Calculated properties

Task: estimate the r2SCAN meta-GGA result for monoclinic YMoB3 (space group P2_1/m).
Answer: states at the Fermi level 0.20 per eV per atom

Task: estimate the HSE06 hybrid DFT result for monoclinic LiFeF4 (space group C2/c).
Answer: computed band gap 5.30 eV

Task: estimate the r2SCAN+rVV10 result for hexagonal InNbTe2 (space group P-6m2).
Answer: unscreened plasma energy of free electrons 2.80 eV, least unscreened plasma energy over polarisations 2.40 eV, lowest plasmon 16.69 eV, sunlight absorbed by an opaque piece 55 %, daylight through a 10 nm film 37 % and width of hyperbolic range 0.00 eV

Task: estimate the r2SCAN+U result for monoclinic AgNiF5 (space group C2/c).
Answer: gap slope with pressure -35.8 meV/GPa, computed gap slope with log volume 1.51 eV, computed least direct gap slope with log volume 1.37 eV, log moment slope with log volume -0.03 and hydrostatic bulk modulus 42.3 GPa

Task: estimate the HSE06 hybrid DFT result for monoclinic Cu2(OH)3Cl (space group P2_1/c).
Answer: computed least direct gap 3.87 eV

Task: estimate the r2SCAN meta-GGA result for SrCaPdPt (space group Amm2).
Answer: absorption of a small sphere in water (400 to 700 nm) 19 μm²/μm³ and absorption of a small sphere in water (700 to 1350 nm) 6.2 μm²/μm³

Task: estimate the r2SCAN meta-GGA result for tetragonal NiPd2Pt (space group P4/mmm).
Answer: sizes of spin moments (with spin-orbit coupling, Ni) 0.98 μB, sizes of spin moments (with spin-orbit coupling, Pd) 0.28 μB, sizes of spin moments (with spin-orbit coupling, Pt) 0.33 μB and net spin moment (with spin-orbit coupling) 1.75 μB per formula unit

Q: What does r2SCAN shifted to the HSE06 gap+SOC give for tetragonal Hf2FePtBi2 (space group I-42d)?
A: The refractive index at long wavelengths is 4.36, the electronic permittivity is 19.0, the refractive index at 589 nm is 5.60, the birefringence at long wavelengths is 0.047, the birefringence at 589 nm is 0.508 and the onset of direct absorption at 1 per μm is 0.87 eV.

Q: What does r2SCAN meta-GGA give for orthorhombic La2Pt5Zn3 (space group Ibam)?
A: The reflectance (450 nm) is 52 %, the reflectance (550 nm) is 53 %, the reflectance (633 nm) is 54 % and the reflectance (650 nm) is 54 %.

Q: What does r2SCAN+rVV10 give for orthorhombic InTa2Se4 (space group Imm2)?
A: The unscreened plasma energy of free electrons is 2.17 eV, the least unscreened plasma energy over polarisations is 0.45 eV, the lowest plasmon is 19.37 eV, the sunlight absorbed by an opaque piece is 67 %, the daylight through a 10 nm film is 49 % and the width of hyperbolic range is 0.29 eV.

Q: What does r2SCAN+rVV10 give for monoclinic TlMgMnTe3 (space group P2_1/m)?
A: The sizes of spin moments (with spin-orbit coupling, Mn) is 4.07 μB.

Task: estimate the r2SCAN meta-GGA result for SrAuSn3 (space group Cmmm).
Answer: nearest neighbours (Au–Sn) 2.65 Å and nearest neighbours (Sr–Sn) 3.58 Å